Computed values

Crystal  Case  Theory  Remark  Initial-state ΔBE(In 1s) vs. the In mean in the defect-free film [eV]  In 1s binding energy shift without final-state effects, relative to the same atom in the absence of the defect [eV]
amorphous InGaZnO4  In atom (with a share of the trapped electrons; neighbours O at 2.19, 2.20, 2.23, 2.24 and 2.28 Å; nearest metal Ga at 2.95 Å; 1.85 Å from the defect) at an O vacancy (charge 0; the missing O was bonded to 3 In and 1 Ga; nearest metals Ga at 1.4 Å, In at 1.9 Å, In at 2.2 Å, In at 2.6 Å and Ga at 3.4 Å)  r2SCAN  not checked against measurements; a learned potential made the glass; with the core hole its sign may differ  0.31  0.43
In-Ga-Zn oxide (amorphous, 4:2:3 metal atomic ratio)  In atom (bonded to 6 O; 2.70 Å from the defect) at interstitial H (charge -1; as H on metal; nearest metals Ga at 1.6 Å, Zn at 2.0 Å, In at 2.7 Å, Zn at 3.0 Å and Zn at 3.3 Å)  r2SCAN  not checked against measurements; a learned potential made the glass; usually not the lowest form at this charge; without the cell's charged background, about 0.2 eV higher per unit of positive charge; with the core hole its sign may differ  -0.22  0.01